Simulation summary

crystal, space group, functional, remark, calculated least direct gap [eV]
CsBaF3, R3c, HSE06, -, 7.64
tetragonal Ag4RbBr5, "I-4, tetragonal", r2SCAN+rVV10, -, 1.83
tetragonal GaBeKAs2, "I-4m2, tetragonal", HSE06, -, 1.15
monoclinic TaLaBa2O6, "P2_1/c, monoclinic", HSE06, -, 5.20
DyBO3, Ama2, HSE06, 4f levels left out, 7.04
monoclinic Cu3LiS2, "P2_1, monoclinic", HSE06, -, 1.47
Rb2CuAuBr6, I4/mmm, HSE06, -, 0.76
LiSb(BO3)2, P63/m, PBEsol, -, 3.44
rhombohedral RhNaTe2, "R-3m, rhombohedral", HSE06, -, 1.30
monoclinic Se3Br2, "C2/m, monoclinic", HSE06, -, 2.50
monoclinic TlRbS, "P2_1/m, monoclinic", PBE, -, 1.75
PbFCl-type strontium fluoroiodide, -, rev-vdW-DF2, -, 4.30